Computed values

r²SCAN predicts that Y4C2BiSb in #187 has an average Y Bader charge of 1.73 e, an average C Bader charge of -2.32 e, an average Bi Bader charge of -1.06 e and an average Sb Bader charge of -1.21 e.